First-principles data

Calculations on orthorhombic CaAg$_3$F$_6$ (Cmmm) with HSE06 yield a theoretical least direct gap of 1.53 eV.
Calculations on the tetragonal Ru$_3$Al$_2$Ge$_2$ (001) surface (I4/mmm) (sites: 2) with RPA, on RPBE's structures yield an adsorption energy of H in the RPA of -0.30 eV.
With r2SCAN, we obtain for PbSi31 (I-43m) a density of 2.71 g/cm³, an energy above competing phases of 40 meV/atom and a cohesive energy of 4.57 eV/atom.
With r2SCANh, we obtain for orthorhombic K$_2$BaCuGaSi$_3$ (Pmn2$_1$) a volume of 28.4 Å³ per atom.
With r2SCAN, we obtain for Ba11PbBi8Te4O36 (P1) a formation energy of -2.03 eV per atom.
With rev-vdW-DF2, we obtain for monoclinic Cs$_3$Li$_2$MgPSeS (P2$_1$/m) a net magnetic moment of 0.00 μB per atom.
Calculations on tetragonal SrO$_2$ (I4/mmm) (ion: Cu, by: interstitial, directions: 1) with a learned potential (on structures that it relaxed and DFT didn't) yield a migration barrier for interstitial Cu along the easiest path, by a learned potential of 0.05 eV.
Calculations on rhombohedral Ca$_2$ThN$_2$ (R$\bar{3}$m) with r2SCAN+rVV10 yield a density of 5.38 g/cm³, an energy above competing phases of 64 meV/atom, a cohesive energy of 5.37 eV/atom and a states at Fermi level of 0.43 per eV per atom.